{"compound": "a-InGaZnO4 (low density, 5.24 g/cc)", "system": "In atom (bonded to 6 O; 3.40 Å from the defect) at interstitial H (charge +1; as a hydroxyl; nearest metals Ga at 2.5 Å, Zn at 2.7 Å, In at 2.9 Å, Ga at 3.0 Å and In at 3.0 Å)", "method": "LAK on r2SCAN geometries", "remark": "such values missed their lab check, which had only other elements; a learned potential made the glass", "indium-115 quadrupolar coupling C_Q [MHz]": 312}